r2SCAN gives Ti2Pd6Cu (Fmmm) an interband ε2 (3 eV) of 24 and an interband ε2 (5 eV) of 7.0. r2SCAN gives HoCo3B2 (P6/mmm) a field gradient Vzz (Co) of 4.18 ×10²¹ V/m², a field gradient's asymmetry (Co) of 0.74, a quadrupole coupling size (Co) of 42.5 MHz, a highest NQR line (Co) of 8.57 MHz, a field gradient Vzz (B) of -0.24 ×10²¹ V/m² and a field gradient's asymmetry (B) of 0.13. r2SCAN + spin-orbit coupling predicts that TlMg2In2Cl7 (C2/m) has a valence spin splitting of 0.00 meV, a valence spin splitting coefficient α of 0.00 eV Å, a conduction spin splitting of 0.00 meV and a conduction spin splitting coefficient α of 0.00 eV Å. r2SCAN gives hexagonal Ba2Be2O(BO3)2 (P-6c2, hexagonal) an electron mass (in the ab plane) of 0.58 m_e and an electron mass (along c) of 0.53 m_e. r2SCAN gives monoclinic MgIr2Cu (C2/m, monoclinic) an absorption of a small sphere in water (400 to 700 nm) of 13 μm²/μm³ and an absorption of a small sphere in water (700 to 1350 nm) of 4.4 μm²/μm³. r2SCAN+rVV10 gives C15H17FN2O2 (P-1) a distance to the next valence band of 0.00 eV. r2SCAN gives tetragonal ZrRh4Zn2Si (P4/mmm, tetragonal) a reflectance (450 nm) of 54 %, a reflectance (550 nm) of 52 %, a reflectance (633 nm) of 50 % and a reflectance (650 nm) of 49 %. r2SCAN predicts that tetragonal YMn4Ga4Al4 (I4/mmm, tetragonal) has a formation energy of -0.3 eV per atom.